DFT results

Crystal & Space group & System & Method & Remark & Result \\
\hline
ZnInGaO4 & R3m & Fe on Ga's site, ordered model, charge +1, 4 unpaired electrons, no free-carrier scattering, 1e20 defects/cm³ & PBEsol (partly with r2SCAN force constants) + T-matrix and Boltzmann transport & the same calculation in r2SCAN missed its lab check on dopants that give free carriers; leaves out scattering by the defect's spin or reorientation; the change in the bonds probably reaches beyond the atoms calculated; the real, disordered material conducts heat much less well & mode-averaged phonon scattering rate at 0.5 THz due solely to defect-induced mass disorder 0.00024 ns⁻¹; mode-averaged phonon scattering rate at 1 THz due solely to defect-induced mass disorder 0.0038 ns⁻¹; mode-averaged phonon scattering rate at 1.5 THz due solely to defect-induced mass disorder 0.020 ns⁻¹; mode-averaged phonon scattering rate at 2 THz due solely to defect-induced mass disorder 0.059 ns⁻¹; mode-averaged phonon scattering rate at 3 THz due solely to defect-induced mass disorder 0.14 ns⁻¹; mode-averaged phonon scattering rate at 4 THz due solely to defect-induced mass disorder 0.88 ns⁻¹ \\
amorphous Ga-Zn-O with Ga:Zn = 5:1 & - & O vacancy holding one H (charge 0; with one electron trapped on metals) & HSE06 on r2SCAN geometries & not checked against measurements; a learned potential made the glass; such forms are almost never the stable ones; some sites may ionize in a larger cell; some sites aren't minima in HSE06 & average overall EPR linewidth (standard deviation) from In, Ga and H hyperfine interactions for 21 sites 96.3 mT; second-moment width √M2 of the whole EPR spectrum from In, Ga and H hyperfine couplings (lowest of 21 sites) 44.5 mT; standard deviation σ of the entire electron paramagnetic resonance spectrum due to indium, gallium and hydrogen hyperfine splittings, largest of 21 sites 195.3 mT; site-to-site scatter (1σ, 21 sites) in the standard deviation of the entire EPR pattern arising from In, Ga and H hyperfine interactions 44.7 mT \\
gas-phase reaction Co(MeCp)2 + HF → Co(MeCp)F + MeCpH & - & - & CCSD(T)//PBE0-D3(BJ) & not checked against measurements; the saddle lies below the separated products; a ground state's spin is unsure; a large T1 diagnostic; the products need a change of spin; the barrier from the reactants' complex may be much higher & one-step barrier height in enthalpy at 298 K with respect to the free reactants 118.9 kJ mol⁻¹ \\
Si2N2O/Si(001) & - & model's 6 Si atoms bonded to two N and two Si in the Si in a stack & PBEsol on HSE06 geometries & atoms' shifts narrowly missed their lab check; one small model of the interface; the frozen core made Si's shifts 12% too large in test molecules & average Si 2p binding-energy shift in the initial-state approximation, referenced to the mean of the interior Si atoms 0.87 eV; minimum initial-state Si 2p core-level shift relative to the mean line inside the Si 0.38 eV; max. initial-state Si 2p BE shift (vs. mean BE in the Si interior) 1.06 eV \\